Compound, System, Theory, Remark, Excess thermal resistivity at 300 K [m K/kW]
β-Si3N4, "B on the N site, N site at Wyckoff 2c (C3 axis), q = 0, B relaxed off-site, 1×10²⁰ defects/cm³, orientational average", r²SCAN + T-matrix and Boltzmann transport, this method missed its lab check; this method makes the pure crystal's conductivity far too high, 2.6